Computed values

| Formula | Space group | Case | Functional | Polycrystalline lattice thermal conductivity (100 nm grain size) [W/m·K] | Phononic thermal diffusivity [mm²/s] | Heat-capacity-weighted phonon–phonon linewidth in per cent of frequency |
|---|---|---|---|---|---|---|
| orthorhombic K3YB2O6 | Pnnm | 300 K | r2SCAN | 1.2 | 0.59 | 5.3 |